First-principles data

OH-terminated amorphous SiO2 (4.1 OH nm⁻²), reaction O-H* + Si2H6 → O-SiH2(SiH3)* + H2, 1.45 nm² supercell / rev-vdW-DF2//r2SCAN+rVV10 (remark: r2SCAN+rVV10 missed its lab check on barriers; one patch of a glass that a learned potential made; the slab has a lower form) / surface reaction barrier starting from the adsorbed state 1.55 eV / apparent barrier (transition state vs. separated reactants) 1.04 eV
H-terminated Si(001)-(2×1) except at the reaction site, reaction Br* + H* → HBr(g) (recombinative desorption) at neighbouring atoms of two dimers in one row (Si-Br and Ge-H), 2.36 nm² surface cell / RPBE//r2SCAN+rVV10 (remark: r2SCAN+rVV10 missed its lab check on barriers; no saddle was found) / activation energy Ea 2.44 eV